First-principles data

[DFT (LDA)] cubic Sb [Pm-3m]: mean Fermi velocity = 16.34 10⁵ m/s
[DFT-PBEsol] rutile SnO2 [P42/mnm], +2.4% biaxial strain parallel to (110): strain normal to the (110) plane = -0.881 %
[DFT-PBE] HfMo2N3 [P-3m1]: volume = 10.8 Å³ per atom
[AM05] NaBr [P63/mmc], started as wurtzite: bulk modulus = 15 GPa; vs experimental value: NaBr (NaCl structure, Fm-3m): bulk modulus = 19.9 GPa (298 K, adiabatic)
[DFT-PBEsol] ThCr2Si2-type Ni2CeAs2 (remark: doubtful): density of states within about 0.2 eV of the Fermi level = 1.241 states/eV per atom, spin polarisation near the Fermi level = 29.52 %, largest spin moment on one atom = 0.225 μB
[DFT (r2SCAN)] PbGe [P63mc], +1.5% biaxial strain in the (11-20) plane: strain normal to the (11-20) plane = -0.916 %
[PBE0] orthorhombic ordered Mo0.75W0.25Te2 [Imm2]: calculated band gap = 1.89 eV
[DFT (r2SCAN)] orthorhombic VYCaO4 [Cmcm]: magnetic moment = 0.00 μB per atom
[DFT (LDA)] tetragonal PbCdS2 [P4/mmm]: lowest optical phonon at the zone centre (negative if imaginary) = 46.16 cm⁻¹
[DFT-PBE] TiSe2, 2D sheet, biaxially strained in plane by -3%: density of states within about 0.2 eV of the Fermi level = 0.350 states/eV per atom
[CHGNet 0.3.0 (machine-learned potential)] rhombohedral ordered Sc0.75Al0.25N [R-3m]: volume = 10.7 Å³ per atom
[DFT (LDA)] cubic Cd2Sc [Fd-3m], keeping the ScAl2 lattice: calculated band gap = 0.00 eV